DFT results

Formula  System  Theory  Remark  Bond length S-O [Å]  Shortest bond length S-Cl [Å]  Longest bond length S-Cl [Å]  Bond length S-Ir (to the surface) [Å]  Height above the adsorbate-free surface's top heavy atom [Å]
Ir(111) slab with a p(2×2) array of O adatoms in threefold fcc positions (¼ monolayer)  S atom (bonded to O and 2 Cl, and to Ir of the surface) of intact adsorbed SOCl2, coverage 0.98 per nm²  r²SCAN+rVV10  at best metastable, as a reacted form is lower  1.44  2.10  2.11  2.18  1.1